[r2SCAN+rVV10] Pb(111) coating on ZrSiO4(101): interface spacing = 2.69 Å
[r2SCAN+rVV10] Al(111) coating on AlF3(01−12): interface spacing = 1.78 Å
[r2SCAN+rVV10] Cr(110) coating on rock salt-type TaN(110): interface spacing = 1.81 Å
[r2SCAN+rVV10] Os(0001) coating on Ta2O5(110): interface spacing = 2.16 Å
[r2SCAN+rVV10] Sn(100) coating on ThO2(110): interface spacing = 2.75 Å
[r2SCAN+rVV10] K(110) coating on ZrO2-terminated BaZrO3(001): interface spacing = 1.98 Å
[r2SCAN+rVV10] Co(0001) coating on B-terminated TiB2(0001): interface spacing = 1.66 Å
[r2SCAN+rVV10] Au(111) on SiC(10−10) (4H structure): interface spacing = 1.78 Å
[r2SCAN+rVV10] Cd(0001) on SrHfO3(001) (orthorhombic perovskite structure): interface spacing = 2.48 Å
[r2SCAN+rVV10] Au(111) coating on ZnF2(100): interface spacing = 2.58 Å
[r2SCAN+rVV10] Y(0001) on OsB2(110) (ruthenium diboride structure): interface spacing = 1.84 Å
[r2SCAN+rVV10] Li(110) coating on CoSi2(111): interface spacing = 1.63 Å
[r2SCAN+rVV10] Ti(0001) on ZrSi(210) (FeB structure): interface spacing = 1.93 Å
[r2SCAN+rVV10] Ni(001) on C(0001) (graphite structure): interface spacing = 1.99 Å
[r2SCAN+rVV10] Pb(111) coating on Mo2C(101): interface spacing = 2.00 Å
[r2SCAN+rVV10] Ru(0001) coating on AlF3(11−20): interface spacing = 2.16 Å
[r2SCAN+rVV10] Rh(111) coating on ZrSiO4(101): interface spacing = 2.22 Å
[r2SCAN+rVV10] Ag(001) coating on YOF(0001): interface spacing = 2.59 Å
[r2SCAN+rVV10] Ti(0001) coating on KCl(001): interface spacing = 2.00 Å
[r2SCAN+rVV10] Fe(110) coating on layered boron nitride-type BN(0001): interface spacing = 2.04 Å
[r2SCAN+rVV10] Rh(111) coating on ThO2(111): interface spacing = 2.18 Å
[r2SCAN+rVV10] Co(0001) coating on HfSi(210): interface spacing = 1.82 Å
[r2SCAN+rVV10] Hf(0001) coating on ThO2(110): interface spacing = 2.25 Å
[r2SCAN+rVV10] Ta(110) coating on MoSi-terminated Mo3Si(001): interface spacing = 2.08 Å